crystal	system	method	remark	binding energy (positive = bound) relative to interstitial H located 6.3 Å into the Ge, with the Fermi level at the Ge valence band maximum [eV]	energy gained on trapping H from an interstitial site 6.3 Å deep in the Ge with EF at Ge midgap [eV]	binding energy with respect to the hydrogen interstitial 6.3 Å deep in the germanium (positive when bound) for a Fermi level at the germanium conduction band edge [eV]
triply Ge-backbonded Ge dangling-bond defect with additional H close to where GeO₂ meets the (001) face of germanium	in the germanium, 1.5 Å away from interface 2	r2SCAN	one site in one model; a lower structure may be missing; not checked against measurements	1.98	1.98	1.78